Simulation summary

PdCr2Se4 [P-1] by r2SCAN+rVV10 → largest site-resolved magnetic moment 2.81 μB, net magnetization 0.00 T, abs(P(EF)) 0.00 %, FM stabilisation energy against the most favourable competing order -25.8 meV per magnetic atom
Rh1 S3 V1 [Pna21] by r2SCAN+rVV10 → largest site-resolved magnetic moment 1.66 μB, net magnetization 0.29 T, FM stabilisation energy against the most favourable competing order 6 meV per magnetic atom
Sc4N [I-43m] by r²SCAN (remark: the magnetic order is undecided) → largest site-resolved magnetic moment 0.19 μB, net magnetization 0.04 T, abs(P(EF)) 18 %, FM stabilisation energy against the most favourable competing order -5 meV per magnetic atom
Fe1 Te2 Tl1 [I-42d] by r2SCAN+rVV10 → largest site-resolved magnetic moment 3.37 μB, net magnetization 0.00 T, FM stabilisation energy against the most favourable competing order -306 meV per magnetic atom
Ga4 Mn2 Mo3 Ru6 Sc1 [R-3m] by r²SCAN → largest site-resolved magnetic moment 3.36 μB, net magnetization 0.00 T, abs(P(EF)) 0.00 %, FM stabilisation energy against the most favourable competing order -83 meV per magnetic atom
cobalt monotelluride (CoTe) [P63/mmc] by r2SCAN+rVV10 → largest site-resolved magnetic moment 1.49 μB, net magnetization 0.00 T, abs(P(EF)) 0.00 %, FM stabilisation energy against the most favourable competing order -14.6 meV per magnetic atom
Fe2 K2 O6 Ti1 [C2221] by r²SCAN → largest site-resolved magnetic moment 3.47 μB, net magnetization 0.00 T, FM stabilisation energy against the most favourable competing order -409 meV per magnetic atom
BaMnSbSe4 [Pnma] by r²SCAN → largest site-resolved magnetic moment 3.87 μB, net magnetization 0.23 T, FM stabilisation energy against the most favourable competing order 7 meV per magnetic atom
Ba2CaMnSe4 [Pnma] by r²SCAN → largest site-resolved magnetic moment 4.23 μB, net magnetization 0.00 T, FM stabilisation energy against the most favourable competing order -26 meV per magnetic atom
In1 Nb1 Sc1 Tc1 [I-4m2] by r²SCAN → largest site-resolved magnetic moment 1.20 μB, net magnetization 0.09 T, abs(P(EF)) 45 %
MnAl3Ge [Pmm2] by r²SCAN → largest site-resolved magnetic moment 3.55 μB, net magnetization 0.00 T, abs(P(EF)) 0.00 %, FM stabilisation energy against the most favourable competing order -12 meV per magnetic atom
Ca3 Cu1 O6 Os1 [R-3c] by r²SCAN → largest site-resolved magnetic moment 1.26 μB, net magnetization 0.00 T, FM stabilisation energy against the most favourable competing order -27 meV per magnetic atom
Hf1 Mn3 N5 Sr1 [Cmcm] by r²SCAN → largest site-resolved magnetic moment 3.20 μB, FM stabilisation energy against the most favourable competing order -195.7 meV per magnetic atom
O6 Re2 Ru1 [P21/c] by r²SCAN (remark: the magnetic order is undecided) → largest site-resolved magnetic moment 0.21 μB, net magnetization 0.00 T, abs(P(EF)) 0.00 %, FM stabilisation energy against the most favourable competing order -1 meV per magnetic atom
Cu4AuPO4 [P-1] by r2SCAN+rVV10 (remark: the magnetic order is undecided) → largest site-resolved magnetic moment 0.44 μB, net magnetization 0.08 T, abs(P(EF)) 0.00 %
Bi1 Ca2 N3 Sr1 [P21/m] by r²SCAN → largest site-resolved magnetic moment 0.23 μB, net magnetization 0.00 T, abs(P(EF)) 0.00 %
As1 Cu1 La2 Mn1 O2 Te1 [P4/nmm] by r²SCAN → largest site-resolved magnetic moment 3.93 μB, net magnetization 0.00 T, FM stabilisation energy against the most favourable competing order -467.6 meV per magnetic atom
La3V4O12 [P42/mmc] by r²SCAN → largest site-resolved magnetic moment 0.91 μB, net magnetization 0.00 T, abs(P(EF)) 0.00 %, FM stabilisation energy against the most favourable competing order -28 meV per magnetic atom
Mg2 Mn1 O6 Sn1 [P63/mcm] by r2SCAN+U+rVV10 → largest site-resolved magnetic moment 2.58 μB, net magnetization 0.00 T, FM stabilisation energy against the most favourable competing order -7 meV per magnetic atom
Mn1 Mo4 W3 [Im-3m] by r²SCAN → largest site-resolved magnetic moment 3.25 μB, net magnetization 0.23 T, abs(P(EF)) 3 %, FM stabilisation energy against the most favourable competing order 141 meV per magnetic atom
Co1 S6 Ti1 W2 [Pmmn] by r2SCAN+rVV10 → largest site-resolved magnetic moment 1.75 μB, net magnetization 0.00 T, abs(P(EF)) 0.00 %, FM stabilisation energy against the most favourable competing order -72 meV per magnetic atom
Nb1 Rh2 Sn1 [I4/mmm] by r²SCAN (remark: the magnetic order is undecided) → largest site-resolved magnetic moment 0.20 μB, net magnetization 0.10 T, abs(P(EF)) 21 %, FM stabilisation energy against the most favourable competing order 1 meV per magnetic atom
K1 La1 Si1 [Cmcm] by r²SCAN (remark: the magnetic order is undecided) → largest site-resolved magnetic moment 0.03 μB, net magnetization 0.01 T, abs(P(EF)) 1 %
F1 Mg2 Se4 V1 [P-1] by r2SCAN+rVV10 → largest site-resolved magnetic moment 1.84 μB, net magnetization 0.00 T, FM stabilisation energy against the most favourable competing order -6 meV per magnetic atom